{"formula": "PH4At", "sg": "P4/nmm", "xc": "r2SCAN+rVV10", "energy offset between the first and second valence bands [eV]": 0.00}
{"formula": "Ta6Mo5Sb", "sg": "Immm", "xc": "r²SCAN", "d_NN(Ta–Mo) [angstrom]": 2.75, "d_NN(Ta–Sb) [angstrom]": 2.88}
{"formula": "Sc5Hf3N8", "sg": "R-3m", "xc": "r²SCAN", "elastic constant C11 [GPa]": 481, "elastic constant C12 [GPa]": 115, "elastic constant C13 [GPa]": 117, "elastic constant C33 [GPa]": 472, "elastic constant C44 [GPa]": 183, "elastic constant C14 [GPa]": -3.0}
{"formula": "defect chalcopyrite ZnGa2S4", "xc": "r²SCAN", "mean atoms-in-molecules (AIM) basin volume for Zn [Å3]": 13.2, "mean atoms-in-molecules (AIM) basin volume for Ga [Å3]": 12.4, "mean atoms-in-molecules (AIM) basin volume for S [Å3]": 27.1}
{"formula": "FrPbBiCl6", "sg": "P312", "xc": "r2SCAN+rVV10", "effective hole mass along the crystallographic c axis [m_e]": 10}
{"formula": "Y3ZrAg2", "sg": "P4/mmm", "xc": "r²SCAN", "plasma frequency ω_p [eV]": 3.09, "rms Fermi velocity ⟨v_F²⟩^(1/2) [×10⁵ m/s]": 3.40, "ρλ [×10⁻¹⁶ Ω m²]": 18.8, "plasma frequency along the direction where it is lowest [eV]": 2.77, "max. plasma freq. [eV]": 3.23, "ρ_0λ along the best axis [×10⁻¹⁶ Ω m²]": 17.6}
{"formula": "GeSeBr", "sg": "C2/m", "xc": "r2SCAN+rVV10", "E above hull [meV per atom]": 22, "energy of cohesion [eV atom⁻¹]": 3.16, "ρ_calc [g/cm3]": 4.09}
{"formula": "NaCa2NpO6", "sg": "R3", "xc": "r2SCAN shifted to the HSE06 gap", "n_o(589 nm)": 2.02, "index of refraction along c at a wavelength of 589 nm": 1.99}
{"formula": "RhPd8Au2", "sg": "C2/m", "xc": "r²SCAN", "plasma frequency ω_p [eV]": 4.89, "rms Fermi velocity ⟨v_F²⟩^(1/2) [×10⁵ m/s]": 3.79, "ρλ [×10⁻¹⁶ Ω m²]": 10.9, "plasma frequency along the direction where it is lowest [eV]": 4.73, "max. plasma freq. [eV]": 5.02, "ρ_0λ along the best axis [×10⁻¹⁶ Ω m²]": 9.94}
{"formula": "C24H20N2O10Pb2", "sg": "P-1", "xc": "r2SCAN+rVV10", "elastic constant C44 [GPa]": 5.9, "elastic constant C55 [GPa]": 8.0, "elastic constant C66 [GPa]": 6.2, "elastic constant C14 [GPa]": 1.2, "elastic constant C15 [GPa]": -8.3, "elastic constant C16 [GPa]": -3.3}
{"formula": "Sr2Pd9Al16", "sg": "Immm", "xc": "r²SCAN", "interband contribution to ε_2 at 3 eV": 12, "interband contribution to ε_2 at 5 eV": 5.8}
{"formula": "Ni5InSe", "sg": "P4/mmm", "xc": "r²SCAN", "average Bader charge of Ni [e]": -0.01, "average Bader charge of In [e]": 0.54, "average Bader charge of Se [e]": -0.50}
{"formula": "XeF2", "sg": "I4/mmm", "xc": "r2SCAN+rVV10", "energy offset between the first and second valence bands [eV]": 0.00}
{"formula": "NiPO4", "sg": "P2_1/c", "xc": "r2SCAN+U", "AFM–PM transition temperature T_N [K]": 52, "mean-field critical temperature [K]": 108, "Weiss constant θ [K]": -127, "spin-wave bandwidth [meV]": 19, "maximum spin-wave velocity [km s⁻¹]": 12, "minimum spin-wave velocity [km s⁻¹]": 2.1}
{"formula": "Pd5Cu7", "sg": "C2/m", "xc": "r²SCAN", "ρλ product along the least favorable axis [×10⁻¹⁶ Ω m²]": 13.7}
{"formula": "Tl2LaPuSe4", "sg": "P2/m", "xc": "r2SCAN+rVV10", "size of the spin moment per plutonium atom with spin-orbit interaction included [μB]": 4.67}
{"formula": "Ba2Pt4CuAs3", "sg": "P-4m2", "xc": "r²SCAN", "volume-normalised absorption cross-section of a small spherical particle in water over 400–700 nm [μm²/μm³]": 18, "volume-normalised absorption cross-section of a small spherical particle in water over 700–1350 nm [μm²/μm³]": 8.5}
{"formula": "SrGaOsO6", "sg": "P312", "xc": "r²SCAN", "4s orbital population per Ga atom (occupied states)": 0.5, "occupied Ga 4s band centre relative to the VBM [eV]": -6.50, "4p orbital population per Ga atom (occupied states)": 0.6, "occupied Ga 4p band centre relative to the VBM [eV]": -5.15, "5d orbital population per Os atom (occupied states)": 4.8, "occupied Os 5d band centre relative to the VBM [eV]": -6.24}
{"formula": "PaBr11", "sg": "P-1", "xc": "r2SCAN+rVV10", "elastic constant C45 [GPa]": -0.2, "elastic constant C46 [GPa]": 0.8, "elastic constant C56 [GPa]": -0.3}
{"formula": "ordered LaGa0.5Al1.5", "sg": "Fmmm", "xc": "r²SCAN", "interband contribution to ε_2 at 0.5 eV": 12, "interband contribution to ε_2 at 0.75 eV": 13, "interband contribution to ε_2 at 1 eV": 16, "interband contribution to ε_2 at 1.25 eV": 22, "interband contribution to ε_2 at 1.5 eV": 19, "interband contribution to ε_2 at 2 eV": 16}
{"formula": "Fr3KPo2", "sg": "P-4m2", "xc": "r2SCAN+rVV10", "electron band mass [m_e]": 0.26}
{"formula": "GdZnGe", "sg": "P6_3/mmc", "xc": "r²SCAN", "magnetic moment [μB/atom]": 0.00}
{"formula": "Na2ReF7", "sg": "C2/c", "xc": "r²SCAN", "mean Re spin magnetic moment including the spin polarization it induces [μB]": 2}
{"formula": "SrPdSnGe2", "sg": "I4mm", "xc": "r²SCAN", "d_NN(Pd–Ge) [angstrom]": 2.53, "d_NN(Pd–Sn) [angstrom]": 2.65, "d_NN(Sr–Sn) [angstrom]": 3.46}